[GGA-PBEsol] orthorhombic indium monosulfide, V_In^×, In-rich limit, 32-atom supercell: defect formation energy = 3.27 eV